formula; symmetry; system; theory; largest lasting moment of a d shell in the paramagnet [μB]; largest instantaneous moment of a d shell [μB]
VWN2; P3m1; Ti substituting for V (site 3 of 3), 1 in 12; PBEsol+DMFT; 0.182; 1.734